First-principles data

Pd10SeS (space group P-1); DFT (PBEsol); density of states within about 0.4 eV of the Fermi energy: 0.803 states/eV per atom; polycrystalline shear modulus in the Voigt-Reuss-Hill approximation: 43.81 GPa; E_Hill: 121.5 GPa; frequency of the highest optical mode at Γ in the computed cell: 301.6 cm^-1; Poisson's ratio (Voigt–Reuss–Hill average): 0.387; v_L (polycrystal): 4.623 km s⁻¹
rhombohedral CsRb2Au3As2 (space group R-3m, rhombohedral); HSE06 hybrid DFT; calculated widest gap in the density of states around E_F: 1.800 eV; calculated energy gap between occupied and unoccupied states: 1.800 eV